Formula  Theory  Remark  net spin moment [Bohr magnetons per atom]
tau-boride Hf2Ni21B6  r2SCAN  the magnetic order is undecided  0.02